{"compound": "monoclinic HgCN2", "space_group": "P21/c, No. 14", "system": "Zn(Hg), 25% Zn substitution", "method": "HSE06 hybrid DFT", "calculated widest band gap in the vicinity of the Fermi level [eV]": 2.974, "calculated E_LUMO − E_HOMO [eV]": 2.974}
{"compound": "triclinic intermetallic Cu2Au3Sn", "space_group": "P1, No. 1", "method": "GGA-PBEsol", "remark": "doubtful: the cell and its end members may not have kept one structure", "ΔH_mix relative to Au5Sn (R32) and Cu5Sn (R32) [meV atom⁻¹]": -4.702}
{"compound": "GaAlSe3", "space_group": "C2/m", "system": "sheet, 1 layer", "method": "rev-vdW-DF2", "direction-averaged hole mass mh (harmonic mean) [mₑ]": 2.586}
{"compound": "In8GaSn6", "space_group": "R-3", "system": "Cd substituting for In (13-fold site), 1 in 16", "method": "GGA-PBEsol", "substitution energy [eV]": 0.07}
{"compound": "Sc5Al3N8", "space_group": "P2/m", "system": "neutral Sc vacancy (site 2 of 4), 32-atom cell", "method": "GGA-PBEsol", "remark": "doubtful", "cell spin magnetic moment [μ_B]": 0.136, "max. atomic spin moment ms [μ_B]": 0.025}
{"compound": "orthorhombic intermetallic LaPt3Al2", "space_group": "Cmcm, No. 63", "method": "r2SCAN meta-GGA", "formation energy [eV atom⁻¹]": -1.16}
{"compound": "orthorhombic scandium silver tin sulfide (ScAgSnS4)", "space_group": "Imma, No. 74", "method": "MACE-MPA-0+D3(BJ) (machine-learned potential)", "G_VRH [GPa]": 20.45, "E_VRH [GPa]": 56.30, "VRH Poisson's ratio": 0.377, "longitudinal sound velocity vl (polycrystalline) [km s⁻¹]": 4.865, "aggregate shear-wave velocity VS [km s⁻¹]": 2.165, "θD from elastic constants [K]": 260.6}
{"compound": "monoclinic Sn2Si5C6Ge", "space_group": "Cm, No. 8", "method": "PET-OMat-S (machine-learned potential)", "formation energy [eV atom⁻¹]": 0.24}